First-principles data

Within r²SCAN, a (101) film of IrAuSn4 (about 11 Å thick ({111} on the underlying cubic axes), with Ge for the outermost Sn) is found to have a DOS near EF (about ±0.2 eV) of 0.377 states/eV per atom.
Within r²SCAN, the (10-11) surface of LaMn6Sn4Ge2 (space group P6/mmm) (4.1 Å film) is found to have a DOS near EF (about ±0.2 eV) of 0.643 states/eV per atom, a spin polarization P close to the Fermi level of -22.95 % and a max. atomic spin moment ms of 4.290 μ_B.
Within PBEsol, a (001) surface slab of Cu5Pt6Sb (thickness t ≈ 12 Å (ordered-cell indices), Au substitution at the outermost Cu sites) is found to have a DOS near EF (about ±0.2 eV) of 0.476 states/eV per atom.
The (010) surface of Sc3GeTe2 (space group C2/c) (6.0 Å film) was studied in r2SCAN+SOC, where its DOS near EF (about ±0.2 eV) equals 0.538 states/eV per atom.
Within LDA, Ru4Pt3 (space group I4/mmm) is found to have a DOS near EF (about ±0.2 eV) of 0.864 states/eV per atom.
Within r2SCAN+SOC, a (100)-oriented surface of GaIrZr4 (space group I422) (slab thickness = 13.2 Å) is found to have a DOS near EF (about ±0.2 eV) of 0.990 states/eV per atom.
A (110)-oriented surface of L21 InAu2Pr (slab thickness = 5.0 Å) was studied in LDA, where its DOS near EF (about ±0.2 eV) equals 2.132 states/eV per atom, its spin polarization P close to the Fermi level equals 77.37 % and its max. atomic spin moment ms equals 2.629 μ_B.
Within r²SCAN, a (100)-oriented surface of Ir2Hf2Ca (space group I4/mmm) (slab thickness = 6.6 Å) is found to have a DOS near EF (about ±0.2 eV) of 0.786 states/eV per atom.
Within HSE06, a (100) film of W2RuNi (about 8 Å thick ({110} on the underlying tetragonal axes)) is found to have a DOS near EF (about ±0.2 eV) of 0.589 states/eV per atom.
Within PBEsol, a (101) film of ScTa2Ga4 (about 13 Å thick (on the ordered crystal's own axes)) is found to have a DOS near EF (about ±0.2 eV) of 0.597 states/eV per atom.
Within PBEsol+SOC, the (110) surface of HfNbMn2 (space group Fm-3m) (4.3 Å film) is found to have a DOS near EF (about ±0.2 eV) of 1.292 states/eV per atom, a max. atomic spin moment ms of 1.825 μ_B and a highest atom-resolved orbital moment mL in absolute value of 0.022 μ_B.
Within r2SCAN+SOC, Zn2BaSi2 (space group I4/mmm) is found to have a DOS near EF (about ±0.2 eV) of 0.170 states/eV per atom.
A (110)-oriented surface of Zn3YCa2 (space group P4/mmm) (slab thickness = 7.6 Å) was studied in HSE06 (remark: doubtful), where its DOS near EF (about ±0.2 eV) equals 0.802 states/eV per atom.
Cu2MgBa (space group P6_3/mmc) was studied in r²SCAN, where its DOS near EF (about ±0.2 eV) equals 0.559 states/eV per atom.
A (100)-oriented surface of NbNiGe2 (space group P4/nmm) (slab thickness = 11.0 Å) was studied in HSE06, where its DOS near EF (about ±0.2 eV) equals 0.278 states/eV per atom, its spin polarization P close to the Fermi level equals -0.28 % and its max. atomic spin moment ms equals 0.663 μ_B.
Within LDA, a (101)-oriented surface of Hf2Ge (space group I4/mcm) (slab thickness = 10.2 Å) is found to have a DOS near EF (about ±0.2 eV) of 0.684 states/eV per atom.
The (11-20) surface of HfZrB4 (space group P6/mmm) (6.3 Å film) was studied in optB88-vdW, where its DOS near EF (about ±0.2 eV) equals 0.415 states/eV per atom.
A (10-10)-oriented surface of RuTi5 (space group P6_3/mmc) (slab thickness = 9.4 Å) was studied in PBEsol, where its DOS near EF (about ±0.2 eV) equals 1.335 states/eV per atom.
Within r2SCAN+SOC, a (111)-oriented surface of SnZr3 (space group Pm-3m) (slab thickness = 10.2 Å) is found to have a DOS near EF (about ±0.2 eV) of 1.087 states/eV per atom.
Within TM, CrPd2Au6 (space group C2/m) (remark: not the ground state) is found to have a DOS near EF (about ±0.2 eV) of 0.468 states/eV per atom, a spin polarization P close to the Fermi level of 27.80 % and a max. atomic spin moment ms of 3.547 μ_B.
Within vdW-DF3-opt2, a (100) surface slab of Pd3W (~9 Å thick ({0001} of the parent hexagonal lattice), outermost Pd replaced by Au) is found to have a DOS near EF (about ±0.2 eV) of 0.766 states/eV per atom.
Within r²SCAN, CuZrHf4 (space group P4/mmm) is found to have a DOS near EF (about ±0.2 eV) of 0.982 states/eV per atom.
Cr3Fe (space group R-3m) was studied in HSE06, where its DOS near EF (about ±0.2 eV) equals 0.445 states/eV per atom, its spin polarization P close to the Fermi level equals 18.61 % and its max. atomic spin moment ms equals 3.027 μ_B.
The (11-20) surface of SrGa5 (space group P6/mmm) (6.8 Å film) was studied in PBEsol, where its DOS near EF (about ±0.2 eV) equals 0.335 states/eV per atom.
Within PBEsol, the (001) surface of CuMoO4-III (space group P-1) (11.6 Å film) (remark: not the ground state; doubtful: two programs disagree under PBEsol) is found to have a DOS near EF (about ±0.2 eV) of 0.260 states/eV per atom, a spin polarization P close to the Fermi level of -31.54 % and a max. atomic spin moment ms of 0.517 μ_B.
TiZrSi (space group P4/nmm) was studied in WC, where its DOS near EF (about ±0.2 eV) equals 0.876 states/eV per atom.
In4Cu2Au (space group C2/m) was studied in mBEEF, where its DOS near EF (about ±0.2 eV) equals 0.360 states/eV per atom.
The (010) surface of Ta2NbAsP2 (space group Amm2) (5.0 Å film) was studied in PBEsol, where its DOS near EF (about ±0.2 eV) equals 0.606 states/eV per atom.
A (11-20)-oriented surface of Ga3Co4Mg (space group R-3m) (slab thickness = 8.1 Å) was studied in HISS, where its DOS near EF (about ±0.2 eV) equals 0.346 states/eV per atom.
A (110)-oriented surface of GaPtGe (space group F-43m) (slab thickness = 8.4 Å) was studied in LDA (remark: doubtful), where its DOS near EF (about ±0.2 eV) equals 0.498 states/eV per atom.
Within HSE06, the (101) surface of TaRh (space group P4/mmm) (4.6 Å film) is found to have a DOS near EF (about ±0.2 eV) of 0.947 states/eV per atom.
A (110)-oriented surface of L10 NiFe (space group P4/mmm) (slab thickness = 7.0 Å) was studied in mBEEF, where its DOS near EF (about ±0.2 eV) equals 0.888 states/eV per atom, its spin polarization P close to the Fermi level equals -68.54 % and its max. atomic spin moment ms equals 3.095 μ_B.